According to PET-OMat-S (machine-learned potential), Ag2SnSbTe4 [P2/m] has an E_form of -0.14 eV atom⁻¹.